{"compound": "SrCaAu2In4", "space_group": "Amm2", "method": "DFT (r2SCAN)", "width of the hyperbolic frequency range [eV]": 0.00, "mean interband ε″ (800–2500 nm)": 33}
{"compound": "monoclinic MoV2", "space_group": "No. 12", "method": "DFT (r2SCAN)", "width of the hyperbolic frequency range [eV]": 0.00, "mean interband ε″ (800–2500 nm)": 36}
{"compound": "hexagonal In3RhSc8", "space_group": "No. 186", "method": "DFT (r2SCAN)", "width of the hyperbolic frequency range [eV]": 0.00, "mean interband ε″ (800–2500 nm)": 36}
{"compound": "tetragonal Al4Ag3", "space_group": "No. 107", "method": "DFT (r2SCAN)", "width of the hyperbolic frequency range [eV]": 0.00, "mean interband ε″ (800–2500 nm)": 57}
{"compound": "Ag3Zn2In2", "space_group": "P-1", "method": "DFT (r2SCAN)", "width of the hyperbolic frequency range [eV]": 0.00, "mean interband ε″ (800–2500 nm)": 53}
{"compound": "SrPt4Ga6", "space_group": "P-6m2", "method": "DFT (r2SCAN)", "width of the hyperbolic frequency range [eV]": 0.00, "mean interband ε″ (800–2500 nm)": 54}
{"compound": "orthorhombic In2PtY", "space_group": "No. 63", "method": "DFT (r2SCAN)", "width of the hyperbolic frequency range [eV]": 0.00, "mean interband ε″ (800–2500 nm)": 27}
{"compound": "SrNiRhGa2", "space_group": "I-4m2", "method": "DFT (r2SCAN)", "width of the hyperbolic frequency range [eV]": 0.00, "mean interband ε″ (800–2500 nm)": 32}
{"compound": "orthorhombic Pd5LaSb2", "space_group": "No. 71", "method": "DFT (r2SCAN)", "width of the hyperbolic frequency range [eV]": 0.00, "mean interband ε″ (800–2500 nm)": 38}
{"compound": "Y2MgCu2", "space_group": "C2/c", "method": "DFT (r2SCAN)", "width of the hyperbolic frequency range [eV]": 0.00, "mean interband ε″ (800–2500 nm)": 44}
{"compound": "tetragonal Ga6Zn2Sr", "space_group": "No. 123", "method": "DFT (r2SCAN)", "width of the hyperbolic frequency range [eV]": 0.27, "mean interband ε″ (800–2500 nm)": 46}
{"compound": "tetragonal In2Rh5Zr", "space_group": "No. 139", "method": "DFT (r2SCAN)", "width of the hyperbolic frequency range [eV]": 0.00, "mean interband ε″ (800–2500 nm)": 55}
{"compound": "orthorhombic Ga9Ag2Ba3", "space_group": "No. 71", "method": "DFT (r2SCAN)", "width of the hyperbolic frequency range [eV]": 0.00, "mean interband ε″ (800–2500 nm)": 39}
{"compound": "orthorhombic Ga8Ag3Sr3", "space_group": "No. 71", "method": "DFT (r2SCAN)", "width of the hyperbolic frequency range [eV]": 0.00, "mean interband ε″ (800–2500 nm)": 29}
{"compound": "orthorhombic Au3Y2Si", "space_group": "No. 69", "method": "DFT (r2SCAN)", "width of the hyperbolic frequency range [eV]": 0.00, "mean interband ε″ (800–2500 nm)": 38}
{"compound": "BaPtIn", "space_group": "C2/m", "method": "DFT (r2SCAN)", "width of the hyperbolic frequency range [eV]": 0.00, "mean interband ε″ (800–2500 nm)": 29}
{"compound": "Sr2RhCuAl4", "space_group": "Amm2", "method": "DFT (r2SCAN)", "width of the hyperbolic frequency range [eV]": 0.00, "mean interband ε″ (800–2500 nm)": 36}
{"compound": "tetragonal Ga2ZnPdY", "space_group": "No. 119", "method": "DFT (r2SCAN)", "width of the hyperbolic frequency range [eV]": 0.00, "mean interband ε″ (800–2500 nm)": 28}
{"compound": "orthorhombic Al2Zn3Ca", "space_group": "No. 63", "method": "DFT (r2SCAN)", "width of the hyperbolic frequency range [eV]": 0.00, "mean interband ε″ (800–2500 nm)": 39}
{"compound": "monoclinic AlAuSr2", "space_group": "No. 11", "method": "DFT (r2SCAN)", "width of the hyperbolic frequency range [eV]": 0.00, "mean interband ε″ (800–2500 nm)": 25}
{"compound": "hexagonal Hf3AsP2", "space_group": "No. 194", "method": "DFT (r2SCAN)", "width of the hyperbolic frequency range [eV]": 0.00, "mean interband ε″ (800–2500 nm)": 42}
{"compound": "tetragonal ordered LaMg0.5Zn1.5Au2", "space_group": "No. 115", "method": "DFT (r2SCAN)", "width of the hyperbolic frequency range [eV]": 0.00, "mean interband ε″ (800–2500 nm)": 39}
{"compound": "orthorhombic CuSc2Se", "space_group": "No. 63", "method": "DFT (r2SCAN)", "width of the hyperbolic frequency range [eV]": 0.00, "mean interband ε″ (800–2500 nm)": 29}
{"compound": "Fe3Sn", "space_group": "Pmmn", "method": "DFT (r2SCAN)", "width of the hyperbolic frequency range [eV]": 0.00, "mean interband ε″ (800–2500 nm)": 33}